Q: What does r2SCAN+rVV10 give for InAsTe3 [R3m]?
A: The crystallographic density Dx is 5.84 g/cm³, the ΔE vs. competing phases is 62 meV atom⁻¹ and the atomisation energy per atom is 2.80 eV per atom.

Task: estimate the r2SCAN+rVV10 result for Pb7HfSn8Te16 [C2/m].
Answer: crystallographic density Dx 7.40 g/cm³, ΔE vs. competing phases 73 meV atom⁻¹, atomisation energy per atom 3.36 eV per atom and density of states at the Fermi level 0.31 per eV per atom

Q: What does r2SCAN meta-GGA give for BiPd2O4 [P-1, triclinic]?
A: The rigidity modulus is 51 GPa and the Young modulus is 131 GPa.

Q: What does r2SCAN+rVV10 give for Sc5GeS4 [I4/m, tetragonal]?
A: The incompressibility is 101 GPa.

Task: estimate the r2SCAN+rVV10 result for a neutral Te vacancy in InSbTe4 [C2/m, monoclinic] (Te-rich conditions).
Answer: formation energy 0.39 eV

Q: What does r2SCAN meta-GGA give for a (20-21)-oriented Mg6GaSn2 surface [P-62m, hexagonal]?
A: The surface energy is 0.74 J m-2.

Q: What does r2SCAN meta-GGA give for a (20-21)-oriented GdGa3 surface [P63/mmc, hexagonal]?
A: The surface energy is 1.06 J m-2.

Q: What does r2SCAN+U give for Fe4Ti2O9 [P1, triclinic]?
A: The magnetization M is 0.00 Bohr magnetons per atom.

Task: estimate the r2SCAN meta-GGA result for PuMnGe [P63/mmc].
Answer: volume 19.5 Å3/atom

Q: What does HSE06 hybrid DFT give for Ag8Se [I4/mmm]?
A: The theoretical bandgap energy is 0.00 eV.

Q: What does DFT (PBEsol) give for PtBiSb [P213]?
A: The crystallographic density Dx is 12.19 g/cm³, the ΔE vs. competing phases is 10 meV atom⁻¹ and the density of states at the Fermi level is 0.22 per eV per atom.

Task: estimate the r2SCAN+rVV10 result for the (001) surface of Ni2Te4I [C2/m].
Answer: vacuum work function 4.90 eV